First-principles data

compound, space group, functional, remark, formation energy [eV/atom]
GaInAsSb, "P3m1, trigonal", PET-MAD-S 1.6 (machine-learned potential), -, -0.3
Rb2ThPbS4, "P2/m, monoclinic", r2SCAN meta-GGA, -, -1.7
Zr4Cd, I4/mmm, DFT (PBEsol), -, -0.1
BeZnIBr3, "P1, triclinic", rVV10, -, -1.1
BeCu2GeTe3Se, P1, r²SCAN+D3(BJ), -, -0.2
Mn3Cu, "Pm-3m, cubic", DFT (PBEsol), -, 0.2
Ti2TaCu3, Pmmm, DFT (PBEsol), -, 0.0
Rb2PdP2, "Cmcm, orthorhombic", MACE-MPA-0 (machine-learned potential), -, -0.5
LaTi2Ge4, "I4/mmm, tetragonal", DFT (PBEsol), -, -0.6
Ag2SnH6, "P-3m1, trigonal", HSE06 hybrid DFT, doubtful: it relaxed to a cell whose proportions differ from the given one's by over 8%, 0.4
BaRuFeO6, P312, rMS-RPBEl, doubtful, -1.4
Cs2K2BeBi2, "R-3m, rhombohedral", r²SCAN+D3(BJ), -, -0.4